(101) Cs2TeCl4I2 surface in I4/mmm, film thickness 12.5 Å / r2SCAN / surface energy 0.06 J/m²
Ti3Rh2Pd in P4/mmm, (110) surface, 8.2 Å film / r²SCAN+SOC (remark: doubtful: it includes the strain energy of another functional's geometry) / surface energy 1.90 J/m²
(001) HfMoGe surface in Pnma, film thickness 8.3 Å / r²SCAN+D3(BJ) / surface energy 2.67 J/m²
(10-10) Hf6AlAs2 surface in P-62m, film thickness 6.3 Å / HSE06 (remark: doubtful: it includes the strain energy of another functional's geometry) / surface energy 1.83 J/m²
(100) Cu8In surface in I4/mmm, film thickness 15.5 Å / BEEF-vdW (remark: doubtful: it includes the strain energy of another functional's geometry) / surface energy 1.38 J/m²
(010) Pb3S2Se surface in P21/m, film thickness 4.2 Å / PET-MAD-S 1.6 (machine-learned potential) / surface energy 0.22 J/m²
(10-10) CaMgCu surface in P-62m, film thickness 13.0 Å / HSE06 (remark: doubtful: it includes the strain energy of another functional's geometry) / surface energy 0.79 J/m²
FeP4 in C2221, (001) surface, 10.9 Å film / PBEsol / surface energy 1.35 J/m²
(11-20) MgLaSc2Pd4 surface in R-3m, film thickness 11.4 Å / PET-OMAD-S (machine-learned potential) / surface energy 1.15 J/m²
(100) LaRhSn2 surface in Cmcm, film thickness 6.8 Å / SevenNet-l3i5 (machine-learned potential) / surface energy 0.76 J/m²
KNbO3 in R-3, (11-20) surface, 10.9 Å film / MACE-MPA-0 (machine-learned potential) / surface energy 0.32 J/m²
(11-20) SrCa2Mg2Ga2 surface in R-3m, film thickness 9.7 Å / PET-OMat-S (machine-learned potential) / surface energy 0.64 J/m²
MoRu2Co in P-6m2, (11-20) surface, 4.0 Å film / PET-OMat-S (machine-learned potential) / surface energy 2.58 J/m²
(100) MnAu2Sn6 surface in Immm, film thickness 9.0 Å / PBEsol / surface energy 0.66 J/m²
(110) Ir4CuAl5 surface in P4/mmm, film thickness 8.4 Å / rev-vdW-DF2 (remark: doubtful: it includes the strain energy of another functional's geometry) / surface energy 1.94 J/m²
(010) Y6PtZn5 surface in Cmmm, film thickness 14.9 Å / r2SCAN / surface energy 1.17 J/m²